Calculated properties

Calculations on the complex formed by a sulfur-on-oxygen substitution and a copper interstitial defect (S(O)–Cu(i)) in alpha-quartz O2Si (P3221) (charge +1, atom: Cu with 3 O at 1.97 to 2.30 Å and 1 S at 2.13 Å, part of the defect) with HSE06 ΔSCF on r²SCAN geometries (remark: such values missed their lab check, which had only other elements) yield a Cu 2p XPS chemical shift vs. interstitial Cu (q = +1) of -0.04 eV.